Computed values

| formula | space group | system | functional | result | observed |
|---|---|---|---|---|---|
| SnTe | Pnma | - | r2SCAN+rVV10 | unit cell dimension a 12.26 angstrom; lattice parameter b 4.426 angstrom; c-axis lattice parameter 4.777 angstrom; ρ 6.315 g/cc; average nearest-neighbor distance 2.952 angstrom; minimum distance from Sn to its nearest neighbors 2.952 angstrom | SnTe (Fm-3m): density 6.445 g/cm³ (single crystal, 300 K) |
| GeH3BCl5PPb | P21/m | at 1 GPa | r2SCAN+D3(BJ) | unit cell dimension a 8.262 angstrom; lattice parameter b 6.832 angstrom; c-axis lattice parameter 10.41 angstrom; ρ 2.906 g/cc; average nearest-neighbor distance 1.899 angstrom; mean bond length between the Pb site and its 4 nearest neighbours 2.435 angstrom | - |
| orthorhombic CaFeSi₂ | Cmcm | pressurized to 7.5 GPa | GGA-PBEsol | unit cell dimension a 3.997 angstrom; lattice parameter b 16.36 angstrom; c-axis lattice parameter 3.793 angstrom; ρ 4.072 g/cc; average nearest-neighbor distance 2.411 angstrom; minimum distance from Fe to its nearest neighbors 2.223 angstrom | - |
| rhombohedral TeS₂ | R-3m | - | r2SCAN+D3(BJ) | unit cell dimension a 3.789 angstrom; c-axis lattice parameter 17.93 angstrom; ρ 4.284 g/cc; average nearest-neighbor distance 2.676 angstrom | - |